With HSE06-D3(BJ)//r2SCAN+rVV10, we obtain for the reaction RuCp2 → Ru(C5H5)* + C5H5* (with further changes of bonds, opening one of the surface's Si-Si bonds; RuCp2 = bis(cyclopentadienyl)ruthenium) on H/Si(100)-(2×1) at one H per dimer atom (lateral cell area: 1.18 nm²) (remark: r2SCAN+rVV10 missed its lab check on barriers; a higher saddle may lie on the way; other bonds change too; the saddle covers only part of the step) a barrier height measured from the adsorbed state of 2.57 eV and an energy of the transition state with respect to the separated reactants of 1.89 eV.

Calculations on the reaction toluidine → C7H8N* + H* (by C-H scission, on the surface's metal atoms; toluidine = p-toluidine) on pristine (100) surface of TiN (lateral cell area: 1.16 nm²) with rev-vdW-DF2//r2SCAN+rVV10 (remark: r2SCAN+rVV10 missed its lab check on barriers) yield a barrier height measured from the adsorbed state of 1.63 eV and an energy of the transition state with respect to the separated reactants of 0.33 eV.

Calculations on the reaction HexSH → C6H13S* + H* (by S-H scission, opening one of the surface's Si-O bonds; HexSH = hexanethiol) on methylated amorphous SiO2 (a model of SiOCH), with 2.8 Si-CH3 and 1.4 OH per nm² (1.45 nm² cell) with optB88-vdW//r2SCAN+rVV10 (remark: r2SCAN+rVV10 missed its lab check on barriers; one patch of a glass that a learned potential made; the slab may have a lower form) yield a barrier height measured from the adsorbed state of 1.87 eV and an energy of the transition state with respect to the separated reactants of 0.74 eV.

Calculations on the reaction O-H* + (O)2AlCl* → (O)3Al* + HCl (later ligand exchange; following O-H* + AlCl3 → O-AlCl2* + HCl and then O-H* + O-AlCl2* → (O)2AlCl* + HCl; the grafted Al is bonded to two O and one OH of the surface) on hydroxylated α-Al2O3(0001), with 15.3 bridging OH per nm² (1.37 nm² cell) with rev-vdW-DF2//r2SCAN+rVV10 (remark: r2SCAN+rVV10 missed its lab check on barriers; the products lie above the transition state; the saddle covers only part of the step) yield a reaction barrier of 1.41 eV and an energetic span of the reaction path, desorption included (largest rise from any state to a later one) of 2.00 eV.

With optB88-vdW//r2SCAN+rVV10, we obtain for the reaction [C4H9O3P]H* + MoOCl4 → [C4H9O3P]MoOCl3* + HCl at a full inhibitor layer of butylphosphonic acid (bound by BuPO3H2 → PC4H10O3* + ½ H2; 5.9 per nm²) on bare Mo(110) (1.54 nm² cell) (remark: not checked against measurements; from a constrained structure, not a true saddle; its electronic state is in doubt; the adsorbed precursor is ionized, so this holds only at about one per cell) a barrier height measured from the adsorbed state of 5.20 eV.

With rev-vdW-DF2//r2SCAN+rVV10, we obtain for the reaction PH2(tBu) → PH(tBu)* + H* (PH2(tBu) = (tert-butyl)phosphine) on amorphous HfO2 with 6.7×10¹⁴ OH/cm² (lateral cell area: 1.19 nm²) (remark: r2SCAN+rVV10 missed its lab check on barriers; from a constrained structure, not a true saddle; one patch of a glass that a learned potential made) a barrier height measured from the adsorbed state of 1.92 eV and an energy of the transition state with respect to the separated reactants of 1.04 eV.

With r2SCAN+rVV10, we obtain for the etch step (*N)SiF3 + HF(g) + NH3(g) → *NH + NH3(g) + SiF4(g) (HF breaking the last Si-N back bond, with NH3 as the proton's relay; once the site has reacted with 2 HF) on β-phase Si3N4 (0001) surface functionalized with OH at 6.0 groups/nm² and NH at 6.0 groups/nm² (periodic slab with a lateral area of 1.50 nm²) (remark: this method missed its lab check on barriers; a lower adsorbed state, with the proton already passed, may exist; a proton is already shared or passed in the adsorbed state; the surface is metastable, as it has a lower form) a barrier height ΔE‡ above the adsorbed pre-reaction complex of 1.18 eV.

With HSE06-D3(BJ)//r2SCAN+rVV10, we obtain for the reaction aniline → NHPh* + H* (by N-H scission) on amorphous InGaZnO4 with 6.9×10¹⁴ OH/cm² (lateral cell area: 1.16 nm²) (remark: r2SCAN+rVV10 missed its lab check on barriers; one patch of a glass that a learned potential made; the slab has a lower form) a barrier height measured from the adsorbed state of 0.54 eV and an energy of the transition state with respect to the separated reactants of -0.67 eV.

Calculations on the reaction CHO2* + H2O → HCOOH + OH* at a full inhibitor layer of HCOOH (bound by HCOOH → CHO2* + ½ H2; 6.7 per nm²) on bare Cu(111) surface (lateral cell area: 1.48 nm²) with r2SCAN+rVV10 (remark: this method missed its lab check on layers' densities and losses; includes a rearrangement of the surface) yield a barrier height measured from the adsorbed state of 0.50 eV.

Calculations on the reaction MoOF4 → MoF4* + O* on bare Ru(0001) surface (lateral cell area: 1.01 nm²) with RPBE//r2SCAN+rVV10 (remark: r2SCAN+rVV10 missed its lab check on barriers; a lower path may exist; a structure isn't fully relaxed; an unconfirmed saddle; the adsorbed molecule has a nearly broken bond) yield a barrier height measured from the adsorbed state of 0.50 eV.

Calculations on the reaction O-H* + Hf(NMe2)4 → O-Hf(NMe2)3* + HNMe2 (first ligand exchange) on hydroxylated monoclinic ZrO2(-111), with 4.5 bridging OH per nm² (1.33 nm² cell) with HSE06-D3(BJ)//r2SCAN+rVV10 (remark: r2SCAN+rVV10 missed its lab check on barriers) yield a ΔE‡ (from the adsorbed state) of 0.23 eV, an E_TS − E(separated reactants) of -2.95 eV, an E_a,rev (from adsorbed products) of 0.76 eV and an energetic span of the reaction path, desorption included (largest rise from any state to a later one) of 0.55 eV.

Calculations on the reaction SiH3CH3(g) → SiH2CH3* + H* (dissociative adsorption) at the two atoms of one dimer (bare Ge and bare Ge) on otherwise chlorine-covered germanium (001)-(2×1) surface (2.56 nm² slab cell) with rev-vdW-DF2//r2SCAN+rVV10 (remark: r2SCAN+rVV10 missed its lab check on barriers) yield a ΔE‡ (from the adsorbed state) of 0.87 eV, an E_TS − E(separated reactants) of 0.05 eV and a backward reaction barrier of 1.45 eV.

With optB88-vdW//r2SCAN+rVV10, we obtain for the reaction MoOCl4 → MoOCl3* + Cl* on amorphous WO3 with 4.1 OH/nm² (model of the native oxide on W) (lateral cell area: 1.46 nm²) (remark: r2SCAN+rVV10 missed its lab check on barriers; one patch of a glass that a learned potential made) a barrier height measured from the adsorbed state of 0.60 eV and an energy of the transition state with respect to the separated reactants of -0.43 eV.

Calculations on the reaction SiH4(g) → SiH3* + H* (dissociative adsorption; SiH3 goes to the Sn atom and H to the Ge atom) at the two atoms of one dimer (bare Ge and bare Sn) on clean Ge(001)-(2×1) (2.56 nm² slab cell) with HSE06-D3(BJ)//r2SCAN+rVV10 (remark: r2SCAN+rVV10 missed its lab check on barriers; the saddle covers only part of the step) yield a ΔE‡ (from the adsorbed state) of 0.49 eV and an E_TS − E(separated reactants) of 0.07 eV.

With r2SCAN+rVV10, we obtain for the reaction Si-H* + HfCl4 → Si-Cl* + HfHCl3 on 4H-SiC(0001):H (one Si–H bond per topmost Si) (lateral cell area: 0.98 nm²) (remark: this method missed its lab check on barriers; on the hexagonally stacked one of this polytype's two terraces) a barrier height measured from the adsorbed state of 1.60 eV and an energy of the transition state with respect to the separated reactants of 1.28 eV.

Calculations on the reaction GeH4(g) + H* → GeH3* + H2(g) (exchange with a surface group; the molecule's Ge atom gives one of its own H atoms to the leaving group, and takes the surface's) at a surface Si atom on strained Si0.5Ge0.5(001)-(2×1):H, lattice-matched in plane to Si (strain −2.0%) (2.36 nm² slab cell) with rev-vdW-DF2//r2SCAN+rVV10 (remark: not checked against measurements; a lower path may exist; one random arrangement of the alloy) yield a ΔE‡ (from the adsorbed state) of 1.93 eV, an E_TS − E(separated reactants) of 1.74 eV, an E_a,rev (from adsorbed products) of 2.11 eV and an energetic span of the reaction path, desorption included (largest rise from any state to a later one) of 1.93 eV.